{"compound": "Ga5Al2As4Sb3", "space_group": "R3m", "method": "HISS", "electron effective mass [m_0]": 0.08}
{"compound": "BaAg3Si", "space_group": "I4mm", "method": "HSE06", "calculated bandgap [eV]": 0.00}
{"compound": "ScSbS", "space_group": "P4/nmm", "method": "r2SCAN", "ρ [g/cm³]": 4.846, "average nearest-neighbor distance [Å]": 2.696, "unit-cell parameter a [Å]": 3.718, "cell length c [Å]": 9.857, "mean S-site bond distance (CN = 5) [Å]": 2.621}
{"compound": "Ag3As11", "space_group": "Cm", "system": "biaxial ε_∥ = -2%, (001) plane", "method": "DSH", "calculated minimum vertical band gap [eV]": 1.070}
{"compound": "CaAg4P2", "space_group": "Cmmm", "system": "at 2.5 GPa", "method": "HSE06", "V/N [Å3/atom]": 18.0}
{"compound": "Ge2STe", "space_group": "Cm", "system": "biaxial ε_∥ = -0.5%, (001) plane", "method": "r2SCAN", "remark": "doubtful: it relaxed to a cell whose proportions differ from the given one's by over 8%", "strain-induced change in total energy [meV atom⁻¹]": 0.199, "direction-averaged in-plane stress σ_ip (positive for tension) [GPa]": -0.241}
{"compound": "MgSbO2F", "space_group": "P2_1/m", "system": "uniaxially strained by -1% along [001]", "method": "r²SCAN+rVV10", "minimum optical phonon frequency ω_min at the Γ point (imaginary modes negative) [1/cm]": 83.52}
{"compound": "Ge3TeSe8", "space_group": "R-3m", "method": "r²SCAN-L", "mean density of states in a window of roughly ±0.4 eV centred on E_F [states/eV per atom]": 0.248}